Calculated properties

crystal, case, theory, remark, Arrhenius Ea of the reaction from the adsorbed state at 250 °C [eV], log10 of the forward rate constant from the adsorbed state (s⁻¹) at 250 °C, "log10 kr (reverse reaction, kr in s⁻¹) at 250 °C", log10 of the fraction of impinging molecules that react at 250 °C
amorphous SiO₂ with 4.1×10¹⁴ OH/cm², "reaction OH* + EtSH → SEt* + H2O (EtSH = ethanethiol), 1.45 nm² cell, gas at 10 Pa", transition-state theory on HSE06-D3(BJ)//r2SCAN+rVV10, r2SCAN+rVV10 missed its lab check on sticking probabilities; one patch of a glass that a learned potential made; the slab has a lower form, 1.81, -6.0, 7.2, -14.5